{"compound": "Ir(cod)(Cp)* → Ir(cyclo[CCH2CH2CHCHCH2CH2CH])(Cp)* + H* on Ir(211)", "system": "cod: 1,5-cyclooctadiene", "method": "rev-vdW-DF2", "remark": "the barrier may be far too high, as the path may not begin at the reactant's lowest pose", "C-H bond length in the transition state (breaking bond) [Å]": 1.49, "magnitude of the imaginary vibrational wavenumber at the saddle point, slab kept rigid [1/cm]": 667, "total net Bader charge of the adsorbed species in the TS geometry [e]": 0.03, "zero-point energy contribution to the forward activation barrier [eV]": -0.17}